DFT results

When HfZrRuZn (I4/mmm) is calculated with HSE06, the formation energy per atom is -0.6 eV atom⁻¹.

We ran r2SCAN+D4 on SrZn3 (R-3m) (remark: doubtful: it includes the strain energy of another functional's geometry) and found that its formation energy per atom is -0.2 eV atom⁻¹.

We ran HSE06 on Sc2GeS (R-3m) and found that its formation energy per atom is -1.5 eV atom⁻¹.

We ran LDA on Rh2ZnGa (P4/mmm) and found that its formation energy per atom is -0.6 eV atom⁻¹.

When ZrRuPdSi2 (I-4m2) is calculated with SevenNet-0 (machine-learned potential), the formation energy per atom is -0.8 eV atom⁻¹.

We ran r2SCAN on Rb2Au6SiGe (R3m) and found that its formation energy per atom is -0.3 eV atom⁻¹.

When Ag2PbTiS2Se2 (C2) is calculated with PET-MAD-S 1.6 (machine-learned potential), the formation energy per atom is -0.7 eV atom⁻¹.

We ran rev-vdW-DF2 on NaCl-type HgO and found that its formation energy per atom is -0.3 eV atom⁻¹. As measured, HgO (yellow, Pnma) has a formation enthalpy of -90 kJ/mol (298 K).

We ran r2SCAN+D4 on Cd7S4TeSe2 (Cm) and found that its formation energy per atom is -0.8 eV atom⁻¹.

When WMoSi2C4 (P3m1) is calculated with vdW-DF-cx (remark: doubtful: it includes the strain energy of another functional's geometry), the formation energy per atom is 0.2 eV atom⁻¹.

We ran vdW-DF3-opt1 on Zr2PtS4Se2 (P3m1) and found that its formation energy per atom is -1.2 eV atom⁻¹.

When HgPb2I4 (C2/m) is calculated with PBEsol, the formation energy per atom is -0.6 eV atom⁻¹.